{"compound": "monoclinic PrNbO4(22-1)/cubic Si(111) junction", "method": "r2SCAN+rVV10 with HSE06 band edges", "remark": "4f levels left out", "valence band lineup (film measured from the substrate) [eV]": -4.03, "conduction band lineup (film measured from the substrate) [eV]": 0.0905}
{"compound": "cubic KMgF3(100)/tetragonal Bi2OS2(001) junction", "method": "r2SCAN+rVV10 with HSE06 band edges", "valence band lineup (film measured from the substrate) [eV]": -4.30, "conduction band lineup (film measured from the substrate) [eV]": 4.56}
{"compound": "trigonal BeF2(10-11)/tetragonal CuGaSe2(110) junction, coincidence cell 2", "method": "r2SCAN+rVV10 with HSE06 band edges", "valence band lineup (film measured from the substrate) [eV]": -6.92, "conduction band lineup (film measured from the substrate) [eV]": 2.79}
{"compound": "trigonal ZrSe2(0001)/tetragonal Sr4As2O(001) junction", "method": "r2SCAN+rVV10 with HSE06 band edges", "valence band lineup (film measured from the substrate) [eV]": -0.653, "conduction band lineup (film measured from the substrate) [eV]": -1.56}
{"compound": "orthorhombic Sr3P4(010)/cubic AlP(110) junction", "method": "r2SCAN+rVV10 with HSE06 band edges", "valence band lineup (film measured from the substrate) [eV]": 1.04, "conduction band lineup (film measured from the substrate) [eV]": 0.276}
{"compound": "cubic ZrO2(110)/cubic CuBr(110) junction", "method": "r2SCAN+rVV10 with HSE06 band edges", "valence band lineup (film measured from the substrate) [eV]": -2.88, "conduction band lineup (film measured from the substrate) [eV]": -0.0738}
{"compound": "orthorhombic MoO3(100)/rhombohedral KLaS2(10-14) junction", "method": "r2SCAN+rVV10 with HSE06 band edges", "valence band lineup (film measured from the substrate) [eV]": -2.51, "conduction band lineup (film measured from the substrate) [eV]": -2.75}
{"compound": "P-3m1 Nd2O2S(0001) on P63/mmc MoSe2(0001)", "method": "r2SCAN+rVV10 with HSE06 band edges", "remark": "4f levels left out", "valence band lineup (film measured from the substrate) [eV]": -0.554, "conduction band lineup (film measured from the substrate) [eV]": 1.94}
{"compound": "cubic C(110)/cubic AlSb(110) junction", "method": "r2SCAN+rVV10 with HSE06 band edges", "valence band lineup (film measured from the substrate) [eV]": 0.171, "conduction band lineup (film measured from the substrate) [eV]": 3.92}
{"compound": "hexagonal MoSe2(0001)/trigonal GeO2(10-10) junction", "method": "r2SCAN+rVV10 with HSE06 band edges", "valence band lineup (film measured from the substrate) [eV]": 3.92}
{"compound": "monoclinic Pb2O3(10-1)/orthorhombic MgB4(001) junction", "method": "r2SCAN+rVV10 with HSE06 band edges", "valence band lineup (film measured from the substrate) [eV]": -2.01, "conduction band lineup (film measured from the substrate) [eV]": -0.699}
{"compound": "P-3m1 Cs2PtC2(10-10) on P63/mmc MnTe(10-12)", "method": "r2SCAN+rVV10 with HSE06 band edges", "valence band lineup (film measured from the substrate) [eV]": 0.987, "conduction band lineup (film measured from the substrate) [eV]": 1.44}
{"compound": "cubic PbS(111)/hexagonal Li3P(0001) junction", "method": "r2SCAN+rVV10 with HSE06 band edges", "valence band lineup (film measured from the substrate) [eV]": 0.177, "conduction band lineup (film measured from the substrate) [eV]": -0.665}
{"compound": "Ia-3 Lu2O3(110) on Fm-3m ZrO2(110)", "method": "r2SCAN+rVV10 with HSE06 band edges", "valence band lineup (film measured from the substrate) [eV]": -0.271, "conduction band lineup (film measured from the substrate) [eV]": 0.450}
{"compound": "monoclinic HgCdO2(100)/tetragonal SrHBr(001) junction", "method": "r2SCAN+rVV10 with HSE06 band edges", "valence band lineup (film measured from the substrate) [eV]": 0.318, "conduction band lineup (film measured from the substrate) [eV]": -2.61}
{"compound": "cubic CsAu(110)/cubic RbAu(110) junction", "method": "r2SCAN+rVV10 with HSE06 band edges", "valence band lineup (film measured from the substrate) [eV]": -0.623, "conduction band lineup (film measured from the substrate) [eV]": 0.267}
{"compound": "rhombohedral KLuS2(0001)/cubic GaAs(111)A junction, coincidence cell 3", "method": "r2SCAN+rVV10 with HSE06 band edges", "valence band lineup (film measured from the substrate) [eV]": 0.621, "conduction band lineup (film measured from the substrate) [eV]": 2.60}
{"compound": "R-3m Sr3P2O8(0001) on P63mc ZnO(10-10)", "method": "r2SCAN+rVV10 with HSE06 band edges", "valence band lineup (film measured from the substrate) [eV]": -0.407, "conduction band lineup (film measured from the substrate) [eV]": 4.61}
{"compound": "R-3m Al4C3(0001) on R-3m GeSb2Te4(0001)", "method": "r2SCAN+rVV10 with HSE06 band edges", "valence band lineup (film measured from the substrate) [eV]": -0.0812, "conduction band lineup (film measured from the substrate) [eV]": 1.83}
{"compound": "rock-salt NiO(100)/tetragonal SrS2(112) junction", "method": "r2SCAN+rVV10 with HSE06 band edges", "valence band lineup (film measured from the substrate) [eV]": -1.23, "conduction band lineup (film measured from the substrate) [eV]": 1.02}
{"compound": "Fm-3m CaTe(100) on Pm-3m SrTiO3(100)", "method": "r2SCAN+rVV10 with HSE06 band edges", "valence band lineup (film measured from the substrate) [eV]": 3.23, "conduction band lineup (film measured from the substrate) [eV]": 1.92}
{"compound": "orthorhombic Ag3AsS4(010)/orthorhombic Y3TaO7(110) junction", "method": "r2SCAN+rVV10 with HSE06 band edges", "valence band lineup (film measured from the substrate) [eV]": 1.97, "conduction band lineup (film measured from the substrate) [eV]": -1.51}
{"compound": "cubic BaF2(111)/rhombohedral SnSb2Te4(0001) junction, coincidence cell 2", "method": "r2SCAN+rVV10 with HSE06 band edges", "valence band lineup (film measured from the substrate) [eV]": -4.22, "conduction band lineup (film measured from the substrate) [eV]": 4.39}
{"compound": "tetragonal SrMoO4(101)/orthorhombic SrCaSn(101) junction", "method": "r2SCAN+rVV10 with HSE06 band edges", "valence band lineup (film measured from the substrate) [eV]": -4.83, "conduction band lineup (film measured from the substrate) [eV]": -0.264}
{"compound": "rhombohedral Ge4As2Te7(0001)/rhombohedral SnSb2Te4(0001) junction", "method": "r2SCAN+rVV10 with HSE06 band edges", "valence band lineup (film measured from the substrate) [eV]": 0.200}
{"compound": "GaSe(0001) [P6_3/mmc]/trigonal MgBe2N2(0001) junction", "method": "r2SCAN+rVV10 with HSE06 band edges", "valence band lineup (film measured from the substrate) [eV]": -0.272, "conduction band lineup (film measured from the substrate) [eV]": -3.91}
{"compound": "Fm-3m NaF(100) on P213 RuSi(100)", "method": "r2SCAN+rVV10 with HSE06 band edges", "valence band lineup (film measured from the substrate) [eV]": -5.00, "conduction band lineup (film measured from the substrate) [eV]": 3.14}
{"compound": "half-Heusler LiZnN(100)/hexagonal CdS(11-20) junction", "method": "r2SCAN+rVV10 with HSE06 band edges", "valence band lineup (film measured from the substrate) [eV]": 1.26, "conduction band lineup (film measured from the substrate) [eV]": 0.964}
{"compound": "orthorhombic Sr3GeO(010)/monoclinic ScTaO4(010) junction", "method": "r2SCAN+rVV10 with HSE06 band edges", "valence band lineup (film measured from the substrate) [eV]": 4.97, "conduction band lineup (film measured from the substrate) [eV]": -0.165}
{"compound": "cubic CsF(100)/tetragonal Ba2SnO4(001) junction", "method": "r2SCAN+rVV10 with HSE06 band edges", "valence band lineup (film measured from the substrate) [eV]": -2.79, "conduction band lineup (film measured from the substrate) [eV]": 0.132}
{"compound": "trigonal CaMg2Bi2(0001)/trigonal HfS2(0001) junction", "method": "r2SCAN+rVV10 with HSE06 band edges", "valence band lineup (film measured from the substrate) [eV]": 2.13, "conduction band lineup (film measured from the substrate) [eV]": 0.854}
{"compound": "tetragonal SnO(001)/cubic BN(100) junction, coincidence cell 2", "method": "r2SCAN+rVV10 with HSE06 band edges", "valence band lineup (film measured from the substrate) [eV]": 3.36, "conduction band lineup (film measured from the substrate) [eV]": -2.19}